DFT results

1. substitutional Hf on the Nb site in amorphous Ni₆₀Nb₄₀, unweighted average over sites: PBEsol on r2SCAN geometries (remark: not checked against measurements; a learned potential made the glass; only 2 sites gave a value; sites were chosen for an easy hop of the host's atom) binding energy to a neighbouring Nb vacancy (positive if they attract) 0.13 eV, barrier to hop into a neighbouring Nb vacancy 0.53 eV
2. substitutional Zr on the Nb site in amorphous NbN, unweighted average over sites: r2SCAN (remark: not checked against measurements; a learned potential made the glass; sites were chosen for an easy hop of the host's atom) binding energy to a neighbouring Nb vacancy (positive if they attract) 0.14 eV, barrier to hop into a neighbouring Nb vacancy 1.07 eV, activation energy of the vacancy hop relative to Nb's own (barrier difference less binding) -0.49 eV